Calculated properties

Crystal & Symmetry & System & Method & Remark & Result \\
\hline
SrHg2InBi & C2/m & +1% biaxial strain in the (010) plane & vdW-DF & - & total energy per atom referenced to zero strain 0.949 meV per atom; half-trace of the in-plane stress tensor (compression negative) 0.366 GPa \\
ZnHg4SeTe4 & R3m & uniaxial strain ∥ [0001]: -1% & GAM & doubtful: the differences between the cells may be largely numerical noise or rounding & total energy per atom referenced to zero strain 0.608 meV per atom \\
Al2Ni3PdTi2 & P3m1 & under uniaxial strain of +2% in the [1-100] direction, other dimensions fixed & PET-OMAD-S (machine-learned potential) & - & total energy per atom referenced to zero strain 3.978 meV per atom; uniaxial tensile stress (negative in compression) 4.607 GPa \\
AuPtCu7 & Imm2 & (100) plane strained biaxially by +1.6% & PET-MAD-S 1.6 (machine-learned potential) & - & total energy per atom referenced to zero strain 4.706 meV per atom; half-trace of the in-plane stress tensor (compression negative) 3.722 GPa \\
tungstic oxide & P-42_1m & (110) plane strained biaxially by +0.5% & PBEsol & - & total energy per atom referenced to zero strain 0.446 meV per atom; half-trace of the in-plane stress tensor (compression negative) 1.227 GPa \\
TiSb3P & Pm & uniaxial strain ∥ [010]: +2% & r2SCAN & doubtful & total energy per atom referenced to zero strain 2.500 meV per atom \\
Pd5Co3 & P4/mmm & +3% (001) biaxial strain, out-of-plane dimension fixed & MEAM (force field) & - & total energy per atom referenced to zero strain 37.77 meV per atom; half-trace of the in-plane stress tensor (compression negative) 13.82 GPa \\
NiCoMn5 & R3m & (0001) plane strained biaxially by +1% & PET-OMAD-S (machine-learned potential) & - & total energy per atom referenced to zero strain 3.523 meV per atom; half-trace of the in-plane stress tensor (compression negative) 5.378 GPa \\
GaSCl & Amm2 & (001) plane strained biaxially by -0.75% & LDA & doubtful: it relaxed to a cell whose proportions differ from the given one's by over 8% & total energy per atom referenced to zero strain 0.967 meV per atom; half-trace of the in-plane stress tensor (compression negative) -0.680 GPa \\
L12 Cu3Pt & - & uniaxial strain ∥ [110]: +1.5% & MEAM (force field) & - & total energy per atom referenced to zero strain 1.114 meV per atom; uniaxial tensile stress (negative in compression) 1.814 GPa \\
stannite ZnCu2SiTe4 & I-42m & (001) plane strained biaxially by +0.8% & SevenNet-l3i5 (machine-learned potential) & - & total energy per atom referenced to zero strain 0.619 meV per atom; half-trace of the in-plane stress tensor (compression negative) 0.465 GPa \\
Hg4Se3Te & R3m & (0001) plane strained biaxially by -1% & OFR2 & - & total energy per atom referenced to zero strain 1.600 meV per atom; half-trace of the in-plane stress tensor (compression negative) -0.778 GPa \\